DFT results

Sb8Se3S9 (space group P-1)
functional: r2SCAN with spin–orbit coupling
valence spin splitting: 0.00 meV
valence spin splitting coefficient α: 0.00 eV Å
conduction spin splitting: 0.00 meV
conduction spin splitting coefficient α: 0.00 eV Å

CsKMgF4 (space group I4mm, no. 107)
functional: r2SCAN with spin–orbit coupling
valence spin splitting: 0.00 meV
conduction spin splitting: 0.00 meV
conduction spin splitting coefficient α: 0.07 eV Å

Cd3Te2S (space group P3m1, no. 156)
functional: r2SCAN with spin–orbit coupling
valence spin splitting: 0.00 meV
conduction spin splitting: 0.00 meV
conduction spin splitting coefficient α: 0.34 eV Å

ScPaGeO6 (space group P-31c, no. 163)
functional: r2SCAN with spin–orbit coupling
valence spin splitting: 0.00 meV
valence spin splitting coefficient α: 0.00 eV Å
conduction spin splitting: 0.00 meV
conduction spin splitting coefficient α: 0.00 eV Å